Computed values

1. triclinic PbSbF7 (space group P-1), ion: F, by: vacancy, directions: 1: r²SCAN (on a learned potential's structures, which DFT didn't relax again where its forces were small, with any size correction from that potential's own relaxations) (remark: here with no correction for the supercell's size) activation energy for fluorine migration by the vacancy mechanism along the most favourable path 0.16 eV